DFT results

crystal & space group & theory & volume [Å³/atom] \\
\hline
HfIrCoIn & Imm2, #44 & HSE06 & 16.5 \\